Formula & Symmetry & Theory & Crystal density [g cm⁻³] & Energy relative to competing phases [meV/atom] & Cohesive energy [eV per atom] \\
\hline
Be4O7W & F-43m, No. 216 & r2SCAN & 5.04 & 36 & 6.31 \\